Computed values

We ran RPBE on intergranular diffusion of Co along the Σ5 (310)[001] symmetrical tilt boundary in fcc Ir (remark: the same calculation in r2SCAN missed its lab check) and found that its energy of the segregated solute minus that at its most stable site in bulk Ir is -0.14 eV.
We ran DFT (r2SCAN) on Ni diffusion along the Σ3 (112)[1-10] symmetric tilt grain boundary in fcc Al (remark: this method missed its lab check) and found that its diffusion barrier of the Ni_AlV_Al pair along [11̄0] is 1.09 eV, its diffusion barrier of the Ni_AlV_Al pair along [111̄] is 1.34 eV and its nickel interstitial or interstitialcy migration barrier in the [11̄0] direction is 0.94 eV.
We ran r2SCAN+rVV10 on rev-vdW-DF2 geometries on an ordered monolayer of the carboxylic acid C13H26O2 (R-COOH → RCOO* + ½ H2, R = dodecyl) on clean rhenium (0001) surface (remark: not checked against measurements; a small difference, which magnifies errors) and found that its ΔE per added molecule (3.81 → 4.36 molecules/nm², ΔE < 0 favorable) is -2.5 eV and its ΔE per added molecule (4.36 → 5.08 molecules/nm², ΔE < 0 favorable) is -2.3 eV.
When the conversion of adsorbed CHCHCHCHCO and adsorbed oxygen into adsorbed CCHCHCHCO and adsorbed OH on Pt(111) is calculated with rev-vdW-DF2, the TS C···H distance (bond cleavage) is 1.38 Å, the H-O separation at the saddle point for the nascent bond is 1.26 Å, the transition-state imaginary-mode wavenumber with immobile slab atoms, sign dropped is 1507 1/cm, the q_ads(TS), net Bader charge is -0.65 e and the ΔE_ZPE‡ for the forward reaction is -0.12 eV.
We ran DFT (r2SCAN) on O vacancy in amorphous In–Sb–O with a cation ratio In:Sb of 5:1 (site mean, EF set to the CBM, μ = ½E(O₂)) (remark: a learned potential made the glass; not checked against measurements; some of its traps are shallow in r2SCAN, and may ionise in a larger cell; at some sites another trap is over 1 eV lower) and found that its E^f (q = 0) is 3.23 eV.
When zinc blende GaN with Be on 25% of the cation sites and Si on 25% of the cation sites (stress-free, one quasi-random Ga24Be12Si12N48 cell) is calculated with HSE06 on r2SCAN+rVV10 geometries (remark: not checked against measurements), the VBO vs. wurtzite phase, anion-site alignment is -0.26 eV and the conduction-band offset relative to the wurtzite phase, aligned at the anions is -0.25 eV.
We ran r2SCAN+rVV10 on the band of the O-H stretch of weakly hydrogen-bonded OH bonded to Si (one mode per cell) at the reacting site before the step O-H* + (O)2Hf(C5H5)(NMe2)* → (O)3Hf(C5H5)* + HNMe2 (earlier: HfCp(NMe2)3 binds at O-H and loses NMe2 as HNMe2, then the grafted group loses NMe2 as HNMe2 to another O-H) on amorphous SiO2 with 4.1 OH per nm² (1.5 nm² cell) (remark: such values missed their lab check in r2SCAN+rVV10; one small patch, and a learned potential made the glass) and found that its band position (harmonic approximation) is 3761 1/cm and its ν̃_harm with H replaced by ²H is 2738 1/cm.
When an O atom (neighbours In at 2.06 Å (which has 5 O), In at 2.15 Å (6 O), In at 2.20 Å (6 O), In at 2.36 Å (6 O)) in a-In-Ga-O (cation ratio In:Ga = 2:1) (melt-quench model no. 3, without defects) is calculated with r2SCAN ΔSCF (remark: not checked against measurements; a learned potential made the glass), the O 1s core-level binding energy shift relative to the O average in the defect-free film is 0.28 eV.
We ran DFT (r2SCAN) on the Vac_Ga-F_N associate in α-gallium(III) nitride (lowest formation energy configuration for each q) (remark: not checked against measurements) and found that its (-/0) level relative to the valence band maximum is 1.10 eV, its pressure coefficient of the (0/-1) transition level relative to the valence band maximum is 0 meV/GPa and its d[EC − ε(0/-1)]/dP is 35 meV/GPa.
We ran HSE06 on r2SCAN geometries on a Zn atom (with a share of the trapped electrons; neighbours O at 2.02, 2.05 and 2.19 Å; nearest metal Zn at 2.45 Å; 3.25 Å from the defect) at an O vacancy holding one H (charge -1; as H on metal; the missing O was bonded to 2 Ga and 1 Zn; nearest metals Ga at 1.6 Å, Zn at 2.0 Å, Ga at 2.9 Å, Zn at 3.0 Å and Zn at 3.3 Å) in amorphous Ga-Zn oxide (Ga:Zn = 1:5) (remark: such values missed their lab check; a learned potential made the glass; metals trap two of the electrons, and in HSE06 such forms are almost never as stable as charge +1) and found that its nuclear quadrupole coupling constant C_Q of ⁶⁷Zn is 21.2 MHz and its asymmetry parameter η of the electric field gradient tensor is 0.84.
When the product complex of the gas-phase protolysis Ru(acac)2(CO)2 + HI → Ru(acac)I(CO)2 + Hacac (singlet; Hacac: acetylacetone (enol), acac: acetylacetonate) is calculated with PW6B95-D3(BJ)//ωB97X-D3(BJ) (remark: not checked against measurements), the relative enthalpy ΔH at 298 K (isolated reactants taken as zero) is -77.4 kJ mol⁻¹.
When C in place of O with additional H near the interface of amorphous SiO₂ atop amorphous InGaZnO₄ in model 2 (d_int = 1.7 Å (in a-SiO₂, from interface #1)) is calculated with HISS (remark: one site in one model; includes a wider rearrangement of the stack; an unsure charge correction; the passivant doesn't stay bonded at the defect; a nearby site is lower; a lower state of another sort isn't counted; not checked against measurements), the detachment energy of hydrogen as a free atom when the Fermi level lies at the valence band edge of amorphous InGaZnO₄ is 4.82 eV and the binding energy of H relative to a free H atom (positive if bound), Fermi level at midgap of amorphous InGaZnO₄ is 3.04 eV.